Computed values

[r2SCAN meta-GGA] Nb2AsO6F in Imma: formation enthalpy = -2.25 eV per atom
[r2SCAN meta-GGA] (100)-oriented Tl₂Ti₄O₉ surface in #12: ionization potential (IP) = 5.78 eV
[r2SCAN meta-GGA] V6Mo in R-3, (21-31) surface: WF = 4.83 eV
[r2SCAN meta-GGA] CuPt-type In₀.₅Ga₀.₅P: LTC in the direction of easiest heat flow at 300 K from the phonon Boltzmann equation at the r2SCAN level = 45.74 W/mK, relative increase in r²SCAN κ_lat at T = 300 K on removing phonon-isotope scattering = 2.7 %
[r2SCAN meta-GGA] ZnInAlSe₄ in #82: volumetric mass density = 4.77 g/cm3, ΔE vs. competing phases = -2 meV atom⁻¹, crystal binding energy relative to isolated atoms = 3.39 eV per atom
[r2SCAN meta-GGA] Hf2ZrO in Cc: shear modulus = 78 GPa, E-modulus = 200 GPa
[r2SCAN meta-GGA] Zr₂AlGe in #38, spin-orbit: if heavy: r2SCAN resistivity of a square wire of width 8 nm at 300 K, including any spin-orbit correction = 24.5 uOhm cm
[GGA-PBEsol] Y₃Al₅O₁₂ garnet, temperature: 300: 4ph share of the total scattering rate of heat-carrying phonons in a PBEsol phonon BTE calculation at 300 K = 2.5 %
[r2SCAN meta-GGA] Y₅AsS₄ in #71: r2SCAN resistivity of a square wire of width 8 nm at 300 K, including any spin-orbit correction = 33.7 uOhm cm, Drude relaxation time at 300 K (r2SCAN, with any spin-orbit correction) = 5.9 fs, phonon contribution to the resistivity at 77 K from Ziman's formula with the r2SCAN functional and any spin-orbit coupling (SOC) correction = 4.37 uOhm cm, ħω_p (r2SCAN, incl. any SOC correction) = 5.68 eV, (1/ρ)(dρ/dT) of the phonon-limited resistivity at 300 K in r2SCAN with any SOC correction = 0.358 % per K, maximum-to-minimum directional resistivity ratio = 1.16
[r2SCAN meta-GGA] Nb₃Re₂C in #213: volumetric mass density = 12.30 g/cm3, ΔE vs. competing phases = 212 meV atom⁻¹, crystal binding energy relative to isolated atoms = 7.26 eV per atom, Fermi-level density of states = 1.06 per eV per atom
[r2SCAN, harmonic] IGZO (ZnInGaO₄) in #160: 1D u_rms(In) at 298 K (r2SCAN) = 0.0671 angstrom
[r2SCAN meta-GGA] strontium tetraborate (SrB₄O₇) in #31: volumetric mass density = 4.01 g/cm3, ΔE vs. competing phases = -24 meV atom⁻¹, crystal binding energy relative to isolated atoms = 6.69 eV per atom; vs experiment: density 4 g/cm³